DFT results

Formula; Symmetry; Theory; Remark; Enthalpy of mixing ΔH_mix from the Immm end members Pb₂CdS₃ and Pb₂CdSe₃ [meV atom⁻¹]
Pb2CdSeS2; C2/c; HSE06; doubtful: it includes the strain energy of another functional's geometry; 1.965